DFT results

| formula | symmetry | method | remark | result |
|---|---|---|---|---|
| TlCeCu2F8 | I422, no. 97 | r²SCAN+U | - | calculated least direct gap 0.18 eV; calculated band gap with spin-orbit coupling 0.11 eV |
| Hg3ZrSe2F6 | P-3m1, no. 164 | hybrid DFT (HSE06) | - | calculated least direct gap 4.85 eV; calculated band gap with spin-orbit coupling 4.48 eV; calculated least direct gap with spin-orbit coupling 4.88 eV |
| K3NaCe3S8 | R-3m, no. 166 | hybrid DFT (HSE06) | - | calculated least direct gap 2.01 eV; calculated band gap with spin-orbit coupling 1.84 eV; calculated least direct gap with spin-orbit coupling 1.89 eV |
| ScMnAsO | P4/nmm, no. 129 | hybrid DFT (HSE06) | - | calculated least direct gap 1.56 eV |
| NiNCl2 | C2/m, no. 12 | hybrid DFT (HSE06) | - | calculated least direct gap 4.94 eV |
| BaTiGeO5 | C2/c, no. 15 | hybrid DFT (HSE06) | - | calculated least direct gap 4.37 eV; calculated band gap with spin-orbit coupling 4.26 eV |
| AcFe2PaO8 | I-4m2 | hybrid DFT (HSE06) | - | calculated least direct gap 2.18 eV; calculated band gap with spin-orbit coupling 1.81 eV |
| rhombohedral LaOF | R-3m | hybrid DFT (HSE06) | - | calculated least direct gap 5.85 eV; calculated band gap with spin-orbit coupling 5.85 eV |
| AgNb13O33 | C2, no. 5 | hybrid DFT (HSE06) | - | calculated least direct gap 3.33 eV; calculated band gap with spin-orbit coupling 3.08 eV |
| RbKMoSe4 | P2_1/m, no. 11 | hybrid DFT (HSE06) | - | calculated least direct gap 1.73 eV; calculated band gap with spin-orbit coupling 1.66 eV |
| Ag2CdSiSe2S2 | C2, no. 5 | GW (G0W0 from r²SCAN) | - | calculated least direct gap 1.96 eV; quasiparticle weight at valence top 0.77; quasiparticle weight at conduction bottom 0.80; calculated band gap with spin-orbit coupling 1.83 eV; calculated least direct gap with spin-orbit coupling 1.93 eV |
| C8H9NO6 | Pc | hybrid DFT (HSE06) | - | calculated least direct gap 4.06 eV; calculated band gap with spin-orbit coupling 4.06 eV |
| Rb2Cu2US4 | C2/m | hybrid DFT (HSE06) | - | calculated least direct gap 2.16 eV |
| NiMoO(PO4)2 | Pnma, no. 62 | hybrid DFT (HSE06) | - | calculated least direct gap 2.42 eV |
| C12H32Er2O22 | P-1, no. 2 | hybrid DFT (HSE06) | 4f levels left out | calculated least direct gap 7.06 eV |
| dibenzotetrathiafulvalene (C14H8S4) | P-1, no. 2 | hybrid DFT (HSE06) | - | calculated least direct gap 2.78 eV; calculated band gap with spin-orbit coupling 2.77 eV |
| C16H12O10 | P-1, no. 2 | r²SCAN+rVV10 | - | calculated least direct gap 2.90 eV |
| Ag2HgSiTeSe3 | Cm, no. 8 | hybrid DFT (HSE06) | - | calculated least direct gap 0.86 eV; calculated band gap with spin-orbit coupling 0.79 eV; calculated least direct gap with spin-orbit coupling 0.79 eV |
| Sr2CuO2Br2 | I4/mmm, no. 139 | hybrid DFT (HSE06) | - | calculated least direct gap 3.36 eV |
| Ba2Bi2CuMgF14 | C2/c, no. 15 | DFT (r2SCAN) | - | calculated least direct gap 1.93 eV; calculated band gap with spin-orbit coupling 1.92 eV |
| CoC4O4·6H2O | P21/c | hybrid DFT (HSE06) | - | calculated least direct gap 3.89 eV |
| BiAlOsO6 | P312 | hybrid DFT (HSE06) | - | calculated least direct gap 0.91 eV |
| Na3NdBi2S6 | C2/m, no. 12 | hybrid DFT (HSE06) | 4f levels left out | calculated least direct gap 3.06 eV |
| Tl3ThCl7 | Cm, no. 8 | hybrid DFT (HSE06) | - | calculated least direct gap 4.90 eV; calculated band gap with spin-orbit coupling 4.46 eV; calculated least direct gap with spin-orbit coupling 4.59 eV |
| Sr2Pt7O18 | P-1, no. 2 | hybrid DFT (HSE06) | - | calculated least direct gap 0.68 eV |
| 6H hexagonal perovskite rubidium magnesium chloride | - | r²SCAN+rVV10 | - | calculated least direct gap 5.72 eV |
| C12H15CuN3O5 | P-1, no. 2 | hybrid DFT (HSE06) | - | calculated least direct gap 4.05 eV |
| CoCrF6 | P-1 | hybrid DFT (HSE06) | - | calculated least direct gap 2.59 eV |
| KHF | C2/m | hybrid DFT (HSE06) | - | calculated least direct gap 8.24 eV; calculated band gap with spin-orbit coupling 8.05 eV |
| Ba3P2Se8 | P-3m1, no. 164 | hybrid DFT (HSE06) | - | calculated least direct gap 1.49 eV; calculated band gap with spin-orbit coupling 1.48 eV |
| NaMoO2(AsO4) | Pca2_1, no. 29 | hybrid DFT (HSE06) | - | calculated least direct gap 4.34 eV; calculated band gap with spin-orbit coupling 4.21 eV |
| C6HCl6N | Pbcm, no. 57 | hybrid DFT (HSE06) | - | calculated least direct gap 4.32 eV; calculated band gap with spin-orbit coupling 4.32 eV |